Computed values

At the r2SCAN level, TmRh3C in Pm-3m shows a Tm RMS displacement per axis at 298 K of 0.071 Å, a Rh RMS displacement per axis at 298 K of 0.072 Å and a C RMS displacement per axis at 298 K of 0.074 Å.

At the r²SCAN+U level, SrCrF4 in I4/mcm shows a Sr RMS displacement per axis at 298 K of 0.088 Å, a Cr RMS displacement per axis at 298 K of 0.096 Å and a F RMS displacement per axis at 298 K of 0.122 Å.

At the r2SCAN level, NiPd3Si4 in P2_1/m shows a Ni RMS displacement per axis at 298 K of 0.076 Å, a Pd RMS displacement per axis at 298 K of 0.073 Å and a Si RMS displacement per axis at 298 K of 0.077 Å.

At the r²SCAN+U level, ZnMnF4 in P2_1/c shows a Zn RMS displacement per axis at 298 K of 0.089 Å, a Mn RMS displacement per axis at 298 K of 0.094 Å and a F RMS displacement per axis at 298 K of 0.115 Å.

According to r²SCAN+U, Ag3CrF6 in R-3c has an Ag RMS displacement per axis at 298 K of 0.179 Å, a Cr RMS displacement per axis at 298 K of 0.146 Å and a F RMS displacement per axis at 298 K of 0.195 Å.

At the r2SCAN level, Rb3NpO4(OH)2·3H2O in C2/c shows a Rb RMS displacement per axis at 298 K of 0.155 Å, a Np RMS displacement per axis at 298 K of 0.110 Å, an O RMS displacement per axis at 298 K of 0.161 Å and a H RMS displacement per axis at 298 K of 0.186 Å.

At the r²SCAN+rVV10 level, Ba3BiO3Cl3 in Pnma shows a Ba RMS displacement per axis at 298 K of 0.117 Å, a Bi RMS displacement per axis at 298 K of 0.109 Å, an O RMS displacement per axis at 298 K of 0.122 Å and a Cl RMS displacement per axis at 298 K of 0.150 Å.

At the r2SCAN level, Sr2Ag(BO3)2 in C2/m shows an Ag RMS displacement per axis at 298 K of 0.090 Å, a Sr RMS displacement per axis at 298 K of 0.096 Å, a B RMS displacement per axis at 298 K of 0.091 Å and an O RMS displacement per axis at 298 K of 0.109 Å.

At the r2SCAN level, gamma-erbium disilicate shows an Er RMS displacement per axis at 298 K of 0.067 Å, a Si RMS displacement per axis at 298 K of 0.063 Å and an O RMS displacement per axis at 298 K of 0.088 Å.

According to r²SCAN+U+rVV10, InCrCl6 in C2 has an In RMS displacement per axis at 298 K of 0.125 Å, a Cr RMS displacement per axis at 298 K of 0.116 Å and a Cl RMS displacement per axis at 298 K of 0.137 Å.

According to r2SCAN, cesium chlorochromate in Pnma has a Cs RMS displacement per axis at 298 K of 0.171 Å, a Cr RMS displacement per axis at 298 K of 0.154 Å, a Cl RMS displacement per axis at 298 K of 0.192 Å and an O RMS displacement per axis at 298 K of 0.192 Å.

At the r2SCAN level, AgCd2GaS4 in I-42m shows an Ag RMS displacement per axis at 298 K of 0.170 Å, a Cd RMS displacement per axis at 298 K of 0.131 Å, a Ga RMS displacement per axis at 298 K of 0.105 Å and a S RMS displacement per axis at 298 K of 0.114 Å.

According to r2SCAN, K2LiVO4 in C2/m has a K RMS displacement per axis at 298 K of 0.135 Å, a Li RMS displacement per axis at 298 K of 0.121 Å, a V RMS displacement per axis at 298 K of 0.092 Å and an O RMS displacement per axis at 298 K of 0.132 Å.

According to r²SCAN+U, CaNiP2O7 in P-1 has a Ca RMS displacement per axis at 298 K of 0.097 Å, a Ni RMS displacement per axis at 298 K of 0.077 Å, a P RMS displacement per axis at 298 K of 0.069 Å and an O RMS displacement per axis at 298 K of 0.089 Å.

According to r²SCAN+U, ZnCo3F8 in C222 has a Zn RMS displacement per axis at 298 K of 0.102 Å, a Co RMS displacement per axis at 298 K of 0.097 Å and a F RMS displacement per axis at 298 K of 0.113 Å.

At the r2SCAN level, Sr6CaHf(BO3)6 in R-3 shows a Sr RMS displacement per axis at 298 K of 0.091 Å, a Ca RMS displacement per axis at 298 K of 0.083 Å, a Hf RMS displacement per axis at 298 K of 0.067 Å, a B RMS displacement per axis at 298 K of 0.081 Å and an O RMS displacement per axis at 298 K of 0.099 Å.

At the r2SCAN level, NdEr3S6 in P21/m shows a Nd RMS displacement per axis at 298 K of 0.080 Å, an Er RMS displacement per axis at 298 K of 0.084 Å and a S RMS displacement per axis at 298 K of 0.085 Å.

At the r2SCAN level, NiSi2P3 in Imm2 shows a Ni RMS displacement per axis at 298 K of 0.082 Å, a Si RMS displacement per axis at 298 K of 0.077 Å and a P RMS displacement per axis at 298 K of 0.077 Å.

According to r2SCAN, K3NpO4(O2) in P2_1/c has a K RMS displacement per axis at 298 K of 0.141 Å, a Np RMS displacement per axis at 298 K of 0.091 Å and an O RMS displacement per axis at 298 K of 0.128 Å.

According to r2SCAN, MgPdPt2O6 in Cmmm has a Mg RMS displacement per axis at 298 K of 0.091 Å, a Pd RMS displacement per axis at 298 K of 0.055 Å, a Pt RMS displacement per axis at 298 K of 0.050 Å and an O RMS displacement per axis at 298 K of 0.068 Å.

At the r2SCAN level, Na2Sb4O7 in C2/c shows a Na RMS displacement per axis at 298 K of 0.151 Å, a Sb RMS displacement per axis at 298 K of 0.116 Å and an O RMS displacement per axis at 298 K of 0.132 Å.

According to r2SCAN, Hf3Ni2Si3 in Cmcm has a Hf RMS displacement per axis at 298 K of 0.059 Å, a Ni RMS displacement per axis at 298 K of 0.073 Å and a Si RMS displacement per axis at 298 K of 0.066 Å.

At the r2SCAN level, ordered Mg0.75Hg0.25S in P-43m shows a Mg RMS displacement per axis at 298 K of 0.120 Å, a Hg RMS displacement per axis at 298 K of 0.148 Å and a S RMS displacement per axis at 298 K of 0.114 Å.

At the r²SCAN+rVV10 level, Sc2SnTe4 in C2/m shows a Sc RMS displacement per axis at 298 K of 0.113 Å, a Sn RMS displacement per axis at 298 K of 0.135 Å and a Te RMS displacement per axis at 298 K of 0.107 Å.